Computed values

## ordered Sr$_{0.5}$Ca$_{0.5}$CuSe$_{2}$ (space group P4/mmm, no. 123)
DFT-PBEsol results
remark: doubtful: it includes the strain energy of another functional's geometry
formation enthalpy: -0.92 eV/atom

## ordered Hg$_{0.5}$Cd$_{0.5}$Se (space group P6$_{3}$mc, no. 186)
DFT-PBEsol results
formation enthalpy: -0.37 eV/atom

## TaSbSe$_{5}$ (space group Pm, no. 6)
MACE-MPA-0 (machine-learned potential) results
formation enthalpy: -0.33 eV/atom

## ordered Ga$_{0.5}$Al$_{1.5}$BN$_{3}$ (space group P3m1, no. 156)
DFT-PBEsol results
formation enthalpy: -0.99 eV/atom

## sigma-Ni2P2O7 (space group P21/c)
PBE+U results
formation enthalpy: -2.24 eV/atom

## Li$_{2}$F (space group P$\bar{3}$m1, no. 164)
SevenNet-0 (machine-learned potential) results
formation enthalpy: -1.82 eV/atom

## ScVO$_{2}$F$_{2}$ (space group C2/c, no. 15)
PBE+U results
formation enthalpy: -3.33 eV/atom

## HgZn$_{6}$O$_{7}$ (space group C2/m, no. 12)
DFT-PBE results
formation enthalpy: -1.07 eV/atom